Formula & Space group & System & Theory & Remark & γ_surf [J/m2] & experiment \\
\hline
β-tin Si & I41/amd & (001) surface, 12.4 Å film & SCC-DFTB (tight binding) & - & 1.0 & Si (Fd-3m): surface energy 1.24 J/m² (single crystal, solid-vapour) \\
Ca2MgPdZn (100) surface & Imm2, #44 & 6.5 Å film & PET-MAD-S 1.6 (machine-learned potential) & - & 0.9 & - \\
alpha-gallia (0001) surface & R-3c, #167 & 9.0 Å film & GGA-PBEsol & - & 1.1 & - \\
LaP2Ru2 (101) surface & I4/mmm, #139 & 3.8 Å film & PW91 & - & 1.5 & - \\
GeSi3TiZr (100) surface & C2, #5 & 4.4 Å film & r²SCAN & - & 1.4 & - \\
BiGe2SbTe5 (010) surface & Cm, #8 & 12.1 Å film & GGA-PBEsol & - & 0.2 & - \\
InN2Sc (11-20) surface & R-3m, #166 & 9.8 Å film & GGA-PBEsol & - & 2.2 & - \\
Ni2Sc2Sn (100) surface & P4/mbm, #127 & 3.5 Å film & PET-OMat-S (machine-learned potential) & - & 1.4 & - \\
Al2Ga3NP4 (11-20) surface & R3m, #160 & 5.6 Å film & PET-OMat-S (machine-learned potential) & - & 0.7 & - \\
Au & Im-3m & (110) surface, 9.2 Å film & GGA-PBE & doubtful: it includes the strain energy of another functional's geometry & 0.7 & Au (Fm-3m): mean surface energy 1.39 J/m² (at the melting point) \\
thortveitite-type Mg2As2O7 & C2/m & (110) surface, 15.5 Å film & MACE-MPA-0+D3(BJ) (machine-learned potential) & doubtful: the cells may differ in a second way, such as a distortion that only some of them made, so their differences needn't come from the stated change & 0.7 & - \\
CsCl-type iron rhodium (110) surface & - & 10.5 Å film & r²SCAN & doubtful: it includes the strain energy of another functional's geometry & 2.1 & - \\
NbPt2 (010) surface & Immm, #71 & 6.0 Å film & GGA-PBEsol & doubtful: it includes the strain energy of another functional's geometry & 3.2 & - \\
pyrite-type SiP2 & Pa-3 & (001) surface, 11.4 Å film & GGA-PBEsol & - & 0.7 & - \\
HfNb2O6 (001) surface & P4_2/mnm, #136 & 4.5 Å film & GGA-PBEsol & - & 1.5 & - \\
tungsten (111) surface & - & 7.3 Å film & GGA-PBEsol & - & 4.1 & W (Im-3m): mean surface energy 2.9 J/m² \\